First-principles data

* a 3-atom Ta cluster on α-cristobalite SiO2(101) with 4.9 F per nm², lowest form found, unreacted with the surface: rev-vdW-DF2 (remark: the same calculation in r2SCAN+rVV10 missed its lab check; rests on an intact structure that is metastable against reacting with the surface; the flat form isn't level) E_b = [n E_adatom/slab − E_cluster/slab − (n − 1) E_slab]/n 3.93 eV, ΔE per atom relative to bulk metal 4.15 eV, E_bind per atom, free-atom reference (positive = stable) 4.11 eV